Simulation summary

Compound	Space group	Method	Result
In3BSbPAs2	Cm	PET-MAD-S 1.6 (machine-learned potential)	formation energy -0.02 eV per atom
LiBa2CuO4	P4/mmm	HSEsol	shear modulus (Hill average) 37.93 GPa; Young's modulus (Hill average) 100.6 GPa; elastic constant C11 203.3 GPa; elastic constant C12 25.97 GPa; elastic constant C13 56.17 GPa; elastic constant C33 184.3 GPa
Cs2KCu3As2	R-3m	r2SCAN	mean electronic relative permittivity 6.193; long-wavelength refractive index (mean over directions) 2.489
Hf2ZrS4Se2	Cm	rVV10	bulk modulus 38 GPa